{"compound": "LuZnAl", "space_group": "#187", "method": "r2SCAN", "net spin moment [Bohr magnetons per atom]": 0.00}
{"compound": "ordered Sr0.25Ca0.75S", "space_group": "#65", "method": "HSE06, on the structure from HSEsol, of the electrons alone, at long wavelengths", "refractive index from the HSE06 hybrid functional": 2.108, "HSE06 birefringence": 0.001}
{"compound": "CuMn2AlSe4", "space_group": "#115", "method": "PBE", "largest atom-resolved magnetic moment [μB]": 3.51, "saturation magnetization [T]": 0.00}
{"compound": "hexagonal Na3P", "space_group": "P63/mmc", "method": "HSE06", "computed Eg (direct) [eV]": 1.16}